Calculated properties

Zr3CdO (Cmcm), (130) facet; DFT (r2SCAN); surface energy γ: 1.57 J m⁻²
CaLa4Si3O13 (P63); Meep, on r2SCAN with the gap of HSE06; wire-grid polarisation extinction ratio for 193 nm light: 0.5 dB; pass-axis transmittance of the wire grid at 193 nm: 94 %
strontium gallium tantalate (I4/m), carriers: electrons; hybrid DFT (HSE06); HSE06 conduction-band effective mass in the light-mass direction neglecting spin–orbit interaction: 1.00 mₑ; HSE06 electron effective mass along the heaviest direction without SOC: 1.75 mₑ; assured HSE06 electron DOS effective mass without spin-orbit coupling: 2.82 mₑ; electron Fermi surface complexity factor (HSE06, no SOC): 2.9; assured Nv*K* for electrons (HSE06 w/o SOC): 2.9; smallest direct gap from the lowest conduction band to the next higher band near the conduction band minimum (HSE06, no spin-orbit coupling): 0.00 eV
AgIn2AsSe2 (I-4m2); TASK; theoretical Eg,dir^TASK − Eg,fund^TASK: 0.00 eV
Pr2AgAu (P21/m); DFT (r2SCAN) (remark: 4f moments left out); magnetization M: 0.00 Bohr magnetons per atom
LaTe5 (Cmcm), (041) facet; r2SCAN+D4; work function Φ: 5.41 eV
M'-LuTaO4 (P2/c); HSEsol; magnetization M: 0.00 Bohr magnetons per atom
Y6BeSe5 (C2/m); DFT (r2SCAN); phonon-limited resistivity at 300 K along the most conductive direction (r2SCAN): 29.31 micro-ohm cm
La3Rh4P4 (Immm); r2SCAN, for the best-conducting or the mean polarisation (remark: above a zero of ε1 at 0.51 eV that is too damped to count); Epl of the lowest plasmon mode (best-conducting or average polarization): 15.57 eV
β-LiAl (Fd-3m); r2SCAN, with independent particles; film extinction coefficient at 193 nm: 1.91; film RI at 193 nm: 0.27; thickness for OD 3 at 193 nm: 63 nm
Li4CrSbO6 (C2), temperature: 300, mass of: Li, mass: 2.0; Boltzmann equation in r2SCAN+U, with Li's mass set to 2 (remark: without scattering by spins); κph along b (300 K, Peierls–Boltzmann equation, r²SCAN+U, mass substitution on one element): 8.03 W/(m K); r²SCAN+U Boltzmann transport lattice thermal conductivity κ_lat along c at 300 K with one element assigned a different mass: 4.73 W/(m K)
BeZnSn2As4 (I-42m); hybrid DFT (HSE06); E_form: -0.25 eV/atom
NaHgF3 (Pnma); rev-vdW-DF2; magnetization M: 0.00 Bohr magnetons per atom
AgScSe2 (P212121); hybrid DFT (HSE06); theoretical energy gap: 1.73 eV
ordered CuGaTe0.5Se1.5 (C2); AMSET without the carriers' screening of phonons (r2SCAN's bands fitted to HSE06's, with spin-orbit coupling); electron mobility at n = 10¹⁹ cm⁻³ and 600 K (AMSET): 274 cm²/Vs
half-Heusler MnCoSb, (100) facet; DFT (r2SCAN); surface energy γ: 1.60 J m⁻²
Li2MgGeO4 (Pc); DFT (r2SCAN); calculated density: 3.35 g/cm3; energy relative to competing phases: -15 meV per atom; atomisation energy per atom: 4.87 eV/atom
Lu2ZnSe4 (Fd-3m); DFT (r2SCAN); E_form: -1.71 eV/atom
Sc3TaN4 (P63/mmc); DFT (r2SCAN); magnetization M: 0.00 Bohr magnetons per atom
InSbSe (Pm); DD-r2SCANH with spin-orbit coupling; Eg^dir − Eg (DD-r2SCANH): 0.33 eV
BaYCuTe3 (Cmcm); r2SCAN+rVV10; E_form: -1.48 eV/atom
Ag3In2GaSe6 (C2); hybrid DFT (HSE06); theoretical energy gap: 1.09 eV
NaCo2(SeO4)2(OH)·H2O (Cm); r2SCAN+U; calculated density: 3.94 g/cm3; energy relative to competing phases: -8 meV per atom
calcium cyanate (R3c); r2SCAN, static, by perturbation theory; max. static d_eff (all polarizations parallel): 3.62 pm/V; static Kurtz–Perry effective NLO coefficient dKP: 2.494 pm/V
In2AlP3 (I-4m2); r2SCAN+rVV10; calculated density: 4.09 g/cm3; energy relative to competing phases: 15 meV per atom; atomisation energy per atom: 3.75 eV/atom
MgMnGe2O6 (C2/c); r2SCAN+U; magnetization M: 0.00 Bohr magnetons per atom
rhombohedral FeF3 (R-3c); hybrid DFT (HSE06); Λ at κ_cum/κL = 0.5 (HSE06 phonon BTE, 300 K): 2.9 nm; four-phonon scattering fraction for heat-carrying phonons at 300 K (BTE, HSE06): 16.3 %
potassium aurate (Pmmm); DFT (r2SCAN); E_form: -0.91 eV/atom
beta-lithium gallate, (010) facet; DFT (r2SCAN); surface energy γ: 1.41 J m⁻²
chalcopyrite ZnSiAs2 (I-42d); DFT (r2SCAN); bulk modulus B: 77 GPa
Sc3Pt2 (P4/mbm); r2SCAN+rVV10; magnetization M: 0.00 Bohr magnetons per atom
Sr5Si2P (I4/mcm); DFT (r2SCAN); volume: 30.9 Å³/atom